Computed values

Compound, Case, Functional, Remark, Result
bare m-HfO2(-111) surface, "I atom (bonded to Hf, and to 2 Hf of the surface) of intact adsorbed HfI4, θ = 0.76 nm⁻²", HSE06 ΔSCF on r²SCAN+rVV10 geometries, not checked against measurements, core-level I 3d5/2 binding-energy shift (relative to I bonded to Hf in gaseous HfI4) -1.64 eV
bare Cu(111), "I atom (bonded to H, and to Cu of the surface) of intact adsorbed HI, coverage 1.14 per nm²", RPBE ΔSCF on r²SCAN+rVV10 geometries, "not checked against measurements; at best metastable, as a reacted form is lower", "core-level I 3d5/2 binding-energy shift (relative to I bonded to H in gaseous HI, after adding the adsorbate-free surface's work function) -2.19 eV"